{"formula": "CsRbCu2F6", "sg": "No. 97", "xc": "r2SCAN", "density [g/cm³]": 4.978, "mean distance to the nearest neighbour [Å]": 2.099, "lattice constant c [Å]": 7.840, "mean distance from Cs to its 12 nearest neighbours [Å]": 3.026, "mean distance from Rb to its 12 nearest neighbours [Å]": 3.026}
{"formula": "MnFeCo20Ni2", "sg": "No. 38", "xc": "PBEsol", "remark": "doubtful", "density [g/cm³]": 9.381, "mean distance to the nearest neighbour [Å]": 2.427, "lattice constant a [Å]": 11.89, "lattice constant b [Å]": 4.915, "lattice constant c [Å]": 8.520, "mean distance from Fe to its 12 nearest neighbours [Å]": 2.452}
{"formula": "Ag3PO3", "sg": "No. 161", "xc": "r2SCAN", "density [g/cm³]": 7.023, "mean distance to the nearest neighbour [Å]": 1.930, "lattice constant a [Å]": 8.004, "lattice constant c [Å]": 10.29, "mean distance from P to its 3 nearest neighbours [Å]": 1.561}
{"formula": "Co3RhCu4Al8", "sg": "No. 44", "xc": "r2SCAN", "density [g/cm³]": 6.274, "mean distance to the nearest neighbour [Å]": 2.483, "lattice constant a [Å]": 4.999, "lattice constant b [Å]": 7.897, "lattice constant c [Å]": 10.05, "mean distance from Rh to its 14 nearest neighbours [Å]": 2.715}
{"formula": "Mn5Fe3Co4Si4", "sg": "No. 215", "xc": "PBEsol", "remark": "doubtful", "density [g/cm³]": 7.713, "mean distance to the nearest neighbour [Å]": 2.382, "lattice constant a [Å]": 5.541, "mean distance from Mn to its 8 nearest neighbours [Å]": 2.401, "mean distance from Fe to its 8 nearest neighbours [Å]": 2.397}
{"formula": "Ba2UMnS5O", "sg": "I4mm", "xc": "PBEsol", "density [g/cm³]": 5.543, "mean distance to the nearest neighbour [Å]": 2.483, "lattice constant a [Å]": 7.087, "lattice constant c [Å]": 8.874, "mean distance from O to its 2 nearest neighbours [Å]": 2.014, "mean distance from S to its 2 nearest neighbours [Å]": 2.496}
{"formula": "Fe2Ni3Pt4", "sg": "No. 42", "xc": "PBEsol", "density [g/cm³]": 15.37, "mean distance to the nearest neighbour [Å]": 2.525, "lattice constant a [Å]": 3.742, "lattice constant b [Å]": 11.12, "lattice constant c [Å]": 11.09, "mean distance from Fe to its 12 nearest neighbours [Å]": 2.589}
{"formula": "In3Bi3Se3S5", "sg": "P1", "xc": "r2SCAN", "density [g/cm³]": 5.743, "mean distance to the nearest neighbour [Å]": 2.672, "lattice constant a [Å]": 8.192, "lattice constant b [Å]": 8.193, "lattice constant c [Å]": 8.207, "mean distance from Se to its 4 nearest neighbours [Å]": 2.851}
{"formula": "MgZnSi2N4", "sg": "No. 82", "xc": "HSE06", "density [g/cm³]": 4.037, "mean distance to the nearest neighbour [Å]": 1.825, "mean distance from Zn to its 4 nearest neighbours [Å]": 2.064, "mean distance from Mg to its 4 nearest neighbours [Å]": 2.070}
{"formula": "Ni3PtCu12", "sg": "Im-3m", "xc": "r2SCAN", "density [g/cm³]": 10.20, "mean distance to the nearest neighbour [Å]": 2.499, "lattice constant a [Å]": 7.174, "mean distance from Pt to its 12 nearest neighbours [Å]": 2.579, "mean distance from Ni to its 12 nearest neighbours [Å]": 2.522}
{"formula": "Ti4MnTe4", "sg": "I4/m", "xc": "PBEsol", "density [g/cm³]": 6.887, "mean distance to the nearest neighbour [Å]": 2.741, "lattice constant a [Å]": 9.845, "lattice constant c [Å]": 3.766, "mean distance from Ti to its 7 nearest neighbours [Å]": 2.764, "mean distance from Mn to its 7 nearest neighbours [Å]": 2.797}
{"formula": "NaAlSn2O6", "sg": "No. 146", "xc": "PBEsol", "density [g/cm³]": 5.641, "mean distance to the nearest neighbour [Å]": 1.981, "lattice constant a [Å]": 5.257, "lattice constant c [Å]": 14.15, "mean distance from Sn to its 6 nearest neighbours [Å]": 2.093}
{"formula": "K2Cd2STeSe", "sg": "Cm", "xc": "r2SCAN", "density [g/cm³]": 4.050, "mean distance to the nearest neighbour [Å]": 2.761, "lattice constant a [Å]": 14.57, "lattice constant b [Å]": 4.455, "lattice constant c [Å]": 8.096, "β of the conventional cell [°]": 122.3}
{"formula": "InGa5P2As4", "sg": "No. 6", "xc": "r2SCAN", "density [g/cm³]": 5.015, "mean distance to the nearest neighbour [Å]": 2.422, "lattice constant a [Å]": 6.947, "lattice constant b [Å]": 4.003, "lattice constant c [Å]": 9.825, "β of the conventional cell [°]": 90.02}
{"formula": "BaSrTi2O6", "sg": "Imm2", "xc": "PBEsol", "density [g/cm³]": 5.644, "mean distance to the nearest neighbour [Å]": 2.069, "lattice constant a [Å]": 5.581, "lattice constant b [Å]": 7.854, "lattice constant c [Å]": 5.593, "mean distance from Ba to its 12 nearest neighbours [Å]": 2.789}
{"formula": "Ti2W2CrMoCo10", "sg": "No. 44", "xc": "PBEsol", "density [g/cm³]": 10.71, "mean distance to the nearest neighbour [Å]": 2.458, "lattice constant a [Å]": 5.124, "lattice constant b [Å]": 8.249, "lattice constant c [Å]": 8.806, "mean distance from Mo to its 12 nearest neighbours [Å]": 2.571}